First-principles data

formula, symmetry, method, lattice constant a [Å], lattice parameter b [Å], unit-cell edge length c [Å], density [g cm⁻³], nearest-neighbor distance averaged over all atoms [Å], minimum distance from W to its nearest neighbors [Å]
W3MoN4 (tungsten molybdenum nitride), "Pmm2, orthorhombic", PBE, 2.872, 5.793, 4.975, 14.11, 2.181, 2.152